The (001) surface of Pd4Te [P-421c] (14.4 Å film) was studied in rVV10 (remark: doubtful: it includes the strain energy of another functional's geometry), where its surface energy equals 1.15 J/m².